the reaction Ru(Me-amd)2(CO)2* + O* → Ru(CH3NC(CH3)NCH2)(Me-amd)(CO)2* + OH* on Ru(0001), Me-amd: N,N'-dimethylacetamidinate by r2SCAN+rVV10//rev-vdW-DF2 (remark: this method puts whole depositions too far uphill) => ΔE of reaction with adsorbates at infinite separation -0.90 eV
dissociation of adsorbed CHNCC into adsorbed CCNC and H on the Al/Co-terminated CoAl(110) surface by optB88-vdW//rev-vdW-DF2 (remark: not checked against measurements) => ΔE of reaction with adsorbates at infinite separation -0.11 eV
bare TiN(100), reaction MoOF4 → MoOF3* + F* at a full inhibitor layer of butanethiol (bound by BuSH → C4H9S* + ½ H2; 5.6 per nm²), less one molecule per cell,, 1.78 nm² cell by r2SCAN+rVV10 (remark: not checked against measurements; the inhibitors move aside, over an unknown barrier; the reference layer relaxed to a lower form) => ΔE, separated reactants → adsorbed products -2.35 eV
otherwise bare Si(001)-2×1 with one C atom in the nearest like top site that isn't bonded to the site, reaction SiH2* → SiH* + H* (decomposition of an adsorbed fragment; the group's H moves to a surface Si atom that is bonded to its site) bridging neighbouring atoms of two dimers in one row (Si and Si), 2.36 nm² surface cell by r2SCAN+rVV10 (remark: not checked against measurements; a state with two lone dangling bonds may have a lower, spin-polarized form) => reaction energy 0.02 eV
bare W(110) surface, reaction HfCp(NMe2)3 → C11H22HfN3* + H* (by C-H scission; HfCp(NMe2)3 = (cyclopentadienyl)tris(dimethylamido)hafnium) at a full inhibitor layer of butanethiol (bound by BuSH → C4H9* + S* + ½ H2; 2.7 per nm²), less one molecule per cell,, 1.48 nm² supercell by rev-vdW-DF2//r2SCAN+rVV10 (remark: not checked against measurements) => ΔE, separated reactants → adsorbed products -1.71 eV
the reaction Al(CH3)Cl* → AlCl* + CH3* on Al-terminated θ-CuAl2(001) by optB88-vdW//rev-vdW-DF2 (remark: this method puts whole depositions too far uphill) => ΔE of reaction with adsorbates at infinite separation 0.40 eV
the reaction RhF* → Rh* + F* on Si-terminated MnP-type RhSi(011) (axes b < a < c) by r2SCAN+rVV10//rev-vdW-DF2 (remark: this method puts whole depositions too far uphill; a bond is so stretched that an adsorbate may be little more than its pieces) => ΔE of reaction with adsorbates at infinite separation -0.79 eV
dissociation of adsorbed RuO(OH) into adsorbed RuO and adsorbed OH on the Ru/Si-terminated (110) surface of CsCl-type RuSi by rev-vdW-DF2 (remark: this method puts whole depositions too far uphill) => ΔE of reaction with adsorbates at infinite separation 0.31 eV
Al(CH3)Cl(ads) → Al(CH3)(ads) + Cl(ads) on Al-terminated γ-TiAl(110) by r2SCAN+rVV10//rev-vdW-DF2 (remark: this method puts whole depositions too far uphill; the slab's lower magnetic state isn't used) => ΔE of reaction with adsorbates at infinite separation 0.15 eV
Ni–CH3NC(CH3)NCH2 bond scission in Ni(CH3NC(CH3)NCH2)(Me-amd)* yielding Ni(Me-amd)* + CH3NC(CH3)NCH2* on NiSi(111) with Ni/Si termination, Me-amd: N,N'-dimethylacetamidinate by RPBE//rev-vdW-DF2 (remark: this method puts whole depositions too far uphill) => ΔE of reaction with adsorbates at infinite separation -0.57 eV
the reaction Mo(CH2CHCH2)Cp(CO)* → Mo(CH2CHCH2)(Cp)* + CO* on Mo(110) by r2SCAN+rVV10//rev-vdW-DF2 (remark: this method puts whole depositions too far uphill) => ΔE of reaction with adsorbates at infinite separation 0.22 eV
the reaction AlHBr2* → AlBr2* + H* on Al-terminated Al3Ta(110) by rev-vdW-DF2 (remark: this method puts whole depositions too far uphill) => ΔE of reaction with adsorbates at infinite separation 0.68 eV